Calculated properties

α-Al2O3, defect pair of substitutional F on the O site and substitutional Zn on the Al site, lowest-energy configuration for each charge state by HSE06 (remark: the supercell may bias an open shell's anisotropy; not checked against measurements) → ΔE^f (q = +1, E_F = E_v, hydrostatic, ΔV/V_0 = -1.5%) 171 meV, ΔE^f (q = +1, E_F = E_v, hydrostatic, ΔV/V_0 = +1.5%) -174 meV, formation enthalpy change of the defect in charge state +1 with +2% equibiaxial strain in the (001) plane, Fermi energy at the valence-band edge -261 meV, formation enthalpy change of the defect in charge state +1 with uniaxial loading along [100] to -1% strain, preferred orientation, Fermi energy at the valence-band edge 54 meV, formation enthalpy change of the defect in charge state +1 with uniaxial loading along [100] to +1% strain, preferred orientation, Fermi energy at the valence-band edge -72 meV